According to r2SCAN, B on Mg's site next to F on O's site in MgO (Fm-3m) (charge -1, C1 but nearly Cs symmetry, atom: the defect's B, with 1 O and 3 Mg as neighbours) has an ω<sub>E</sub> (stiffest axis, all other atoms clamped) of 768 cm⁻¹, an Einstein wavenumber along the intermediate principal axis (all other atoms fixed) of 473 cm⁻¹ and a single-atom vibrational frequency in the softest direction with all other atoms frozen of 427 cm⁻¹. According to r2SCAN, P on In's site in zinc-blende InP (F-43m) (charge +1, Td symmetry, atom: the defect's P, with 4 P as neighbours) (remark: the structure changed as it relaxed; the cell may be too small) has an ω<sub>E</sub> (stiffest axis, all other atoms clamped) of 265 cm⁻¹, an Einstein wavenumber along the intermediate principal axis (all other atoms fixed) of 264 cm⁻¹ and a single-atom vibrational frequency in the softest direction with all other atoms frozen of 263 cm⁻¹. At the r2SCAN level, O at an interstitial site adjacent to a substitutional Si atom in diamond-cubic Ge (Fd-3m, No. 227) (at the measured lattice, charge 0, Cs symmetry, atom: the defect's O, with 1 Si and 1 Ge as neighbours) shows an ω<sub>E</sub> (stiffest axis, all other atoms clamped) of 915 cm⁻¹, an Einstein wavenumber along the intermediate principal axis (all other atoms fixed) of 285 cm⁻¹ and a single-atom vibrational frequency in the softest direction with all other atoms frozen of 129 cm⁻¹. At the HSE06 at r2SCAN's lattice level, a substitutional Si atom adjacent to a substitutional B atom in diamond (C) (charge +1, C3v symmetry, atom: the defect's B, with 3 C and 1 Si as neighbours) shows an ω<sub>E</sub> (stiffest axis, all other atoms clamped) of 1031 cm⁻¹. At the r2SCAN level, an As vacancy defect adjacent to N substituting for As in ZB GaAs (charge +1, C1 symmetry, atom: the defect's N, with 4 Ga as neighbours) (remark: the cell may be too small) shows an ω<sub>E</sub> (stiffest axis, all other atoms clamped) of 502 cm⁻¹, an Einstein wavenumber along the intermediate principal axis (all other atoms fixed) of 424 cm⁻¹ and a single-atom vibrational frequency in the softest direction with all other atoms frozen of 397 cm⁻¹. At the r2SCAN level, S substituting for Si in 4H-SiC (4H polytype, charge -2, C1 symmetry, atom: the defect's S, with 2 C as neighbours) shows an ω<sub>E</sub> (stiffest axis, all other atoms clamped) of 371 cm⁻¹, an Einstein wavenumber along the intermediate principal axis (all other atoms fixed) of 360 cm⁻¹ and a single-atom vibrational frequency in the softest direction with all other atoms frozen of 335 cm⁻¹. At the r2SCAN level, Si on Al's site next to Zn on Al's site in wurtzite AlN (P63mc) (charge +1, C1 symmetry, atom: the defect's Si, with 4 N as neighbours) shows an ω<sub>E</sub> (stiffest axis, all other atoms clamped) of 575 cm⁻¹, an Einstein wavenumber along the intermediate principal axis (all other atoms fixed) of 548 cm⁻¹ and a single-atom vibrational frequency in the softest direction with all other atoms frozen of 535 cm⁻¹. According to HSE06 at r2SCAN's lattice, a B vacancy defect adjacent to Si substituting for B in zinc-blende BN (charge 0, Cs symmetry, atom: the defect's Si, with 4 N as neighbours) has an ω<sub>E</sub> (stiffest axis, all other atoms clamped) of 749 cm⁻¹. According to r2SCAN, Be on Ga's site next to Si on Ga's site in wurtzite GaN (P63mc) (charge 0, Cs symmetry, atom: the defect's Be, with 4 N as neighbours) has an ω<sub>E</sub> (stiffest axis, all other atoms clamped) of 588 cm⁻¹, an Einstein wavenumber along the intermediate principal axis (all other atoms fixed) of 562 cm⁻¹ and a single-atom vibrational frequency in the softest direction with all other atoms frozen of 439 cm⁻¹. At the r2SCAN level, Si substituting for Hf adjacent to F substituting for O in ferroelectric orthorhombic HfO<sub>2</sub> (charge +1, at a 3-fold site of O, C1 symmetry, atom: the defect's Si, with 4 O and 1 Hf as neighbours) shows an ω<sub>E</sub> (stiffest axis, all other atoms clamped) of 720 cm⁻¹, an Einstein wavenumber along the intermediate principal axis (all other atoms fixed) of 651 cm⁻¹ and a single-atom vibrational frequency in the softest direction with all other atoms frozen of 519 cm⁻¹. According to r2SCAN, N substituting for O adjacent to Al substituting for Hf in HfZrO<sub>4</sub> (Pc, No. 7) (polar orthorhombic phase, Hf and Zr in alternate (001) planes, charge +1, at a 3-fold site of O, C1 symmetry, atom: the defect's N, with 1 O, 1 Al and 1 Zr as neighbours) has an ω<sub>E</sub> (stiffest axis, all other atoms clamped) of 682 cm⁻¹, an Einstein wavenumber along the intermediate principal axis (all other atoms fixed) of 601 cm⁻¹ and a single-atom vibrational frequency in the softest direction with all other atoms frozen of 382 cm⁻¹. According to r2SCAN, H at an interstitial site adjacent to an As vacancy defect in zinc-blende AlAs (F-43m, No. 216) (charge -1, Cs symmetry, atom: the defect's H, with 2 Al as neighbours) has an ω<sub>E</sub> (stiffest axis, all other atoms clamped) of 1702 cm⁻¹, an Einstein wavenumber along the intermediate principal axis (all other atoms fixed) of 526 cm⁻¹ and a single-atom vibrational frequency in the softest direction with all other atoms frozen of 492 cm⁻¹.